DFT results

compound & system & theory & remark & fragmentation energy at 0 K [eV] \\
\hline
the gas-phase dissociation ZrCl3(dmae)⁺ (rearranged) → ZrCl2(dmae)⁺ + Cl & dmae: 2-dimethylaminoethoxo & ωB97M-V//ωB97X-D3(BJ) & not checked against measurements & 2.23 \\
gas-phase dissociation La(OH)(OiPr)2⁺ → La(OiPr)2 + OH⁺ & - & ωB97M-V//ωB97X-D3(BJ) & not checked against measurements & 10.03 \\
gas-phase dissociation La(NH2)(OEt)2⁺ → La(NH2)(OEt) + OEt⁺ (rearranged) & - & ωB97M-V//ωB97X-D3(BJ) & not checked against measurements & 3.51 \\
gas-phase dissociation MgCp(SiMe3)⁺ → MgCp⁺ + SiMe3 & - & ωB97M-V//ωB97X-D3(BJ) & not checked against measurements & 1.68 \\